unpassivated (110) face of rutile-structured TiO2, ordered monolayer of the alcohol C18H38O (R-OH → RO* + H*, R = octadecyl, H* on a surface anion) / BEEF-vdW on rev-vdW-DF2 geometries (remark: this kind of calculation missed its lab check; sensitive to the slab's thickness; at one density or more, not every molecule is bonded to the surface; at one density or more, protons moved, so the layer isn't quite the equation's product) / surface coverage that minimizes the energy per molecule (out of 2.61, 3.49 and 5.23): 2.61 molecules/nm²
overlayer of NH2 on Al-terminated Ni2Al3(10-11), lateral cell area: 1.21 nm² / optB88-vdW//rev-vdW-DF2 (remark: not checked against measurements; the surface itself rearranges; at best metastable in rev-vdW-DF2) / integral formation energy per adsorbate at 14.9 nm⁻², NH3(g)/H2(g) references: -0.39 eV
V_Ga near the HfO2/(110)-oriented GaAs interface, GaAs side of interface 2, 5.0 Å in, lower GaAs (110) face against HfO2, 4 As first neighbours / DFT-HSE06 (remark: one site in one model; one charge is only metastable; the defect moves or rebonds away from this site; this method missed its lab check) / thermodynamic charge transition level ε(+3/+1) referenced to the GaAs valence band maximum: -0.10 eV / (+3/+1) charge transition level below the CBM of GaAs: 1.35 eV / +3/+1 trap level above the valence band edge of amorphous HfO2: 3.07 eV / trap depth below the conduction band of amorphous HfO2, +3/+1 transition: 2.49 eV / thermodynamic charge transition level ε(+2/+1) referenced to the GaAs valence band maximum: -0.41 eV / (+2/+1) charge transition level below the CBM of GaAs: 1.66 eV
4H-SiC, magnesium-fluorine pair (Mg(Si)–F(C)), 4H polytype, charge 0, spin 1/2, on the hexagonal site of C and the quasi-cubic site of Si, about C1 symmetry, nucleus: Si with 4 C at 1.86 to 1.89 Å, 2.93 Å from the atom with the most spin / DFT-HSE06 (remark: this charge is never the stable one; the isotropic part lacks core polarization) / ²⁹Si HFC A_xx (principal value of smallest magnitude): -20.4 MHz / intermediate-magnitude principal value of the ²⁹Si hyperfine tensor: -21.2 MHz / ²⁹Si principal hyperfine coupling constant of largest magnitude: -26.5 MHz